First-principles data

Compound & Symmetry & Case & Functional & Remark & Formation energy E$_f$ [eV] \\
\hline
Hg$_7$Se$_3$Te$_4$ & Cm, monoclinic & neutral mercury vacancy defect (Vac$_{Hg}$) (site 4 of 7), 42 atoms per supercell, pure elements as reference & WC & doubtful: it includes the strain energy of another functional's geometry & 1.77 \\